Simulation summary

At the DFT-r2SCAN level, La2AuP2O (C2/m) shows a number of 3p electrons per phosphorus atom in filled states of 3.8, a phosphorus 3p band centre (filled states only, Fermi level at zero) of -3.32 eV, a number of 2p electrons per oxygen atom in filled states of 4.7 and an oxygen 2p band centre (filled states only, Fermi level at zero) of -4.49 eV. According to DFT-r2SCAN, Sr8Pd3Pt2 (Cmmm) has an average Sr Bader charge of 1.23 e, an average Pd Bader charge of -1.75 e and an average Pt Bader charge of -2.28 e. At the r²SCAN+rVV10 level, KLiPa2S6 (R3) shows an enthalpy of formation of -1.68 eV atom⁻¹. According to DFT-r2SCAN, Ti2Au6Zn (C2/m) has a λ_dip (reflectance) of 550 nm and a reflectance R(λ_dip) of 49 %. According to DFT-r2SCAN, Sr2YInS5 (Cmc21) has an yttrium electric field gradient (Vzz) of -2.36 ×10²¹ V/m², an asymmetry parameter η of the Y EFG tensor of 0.52, an indium electric field gradient (Vzz) of 15.8 ×10²¹ V/m², an asymmetry parameter η of the In EFG tensor of 0.67, an absolute value of the nuclear quadrupole coupling constant of indium of 296 MHz and a max. NQR freq. (In) of 47.4 MHz. According to DFT-r2SCAN, Ca3PtP2 (Pnma) has an average QTAIM atomic volume of Ca of 14.5 Å³, an average QTAIM atomic volume of Pt of 26.9 Å³ and an average QTAIM atomic volume of P of 32.9 Å³. At the DFT-r2SCAN level, La3Pt4Sb4 (Immm) shows a lightness (L*) of 72, a colour parameter a* of 2, a b* (CIELAB color) of 2 and a colour coordinate C* (CIELAB) of 3. At the r²SCAN+U level, Y2MnHfO6 (P21/c) shows a C46 of 5.3 GPa.